Calculated properties

According to r²SCAN, the (100) facet of Sr8Ag (space group I4/mmm) (20.5 Å film) has an E_vac − EF of 2.59 eV. At the GGA-PBEsol level, the (101) facet of Sc4NbCo5 (space group P4/mmm) (12.1 Å film) shows an E_vac − EF of 3.67 eV. According to r²SCAN, the (11-20) facet of Ni2CuAl4 (space group R-3m) (6.1 Å film) has an E_vac − EF of 4.73 eV. At the r²SCAN level, the (110) surface of Mg3HfPd4 (space group P4/mmm) (11.5 Å film) shows an E_vac − EF of 4.13 eV.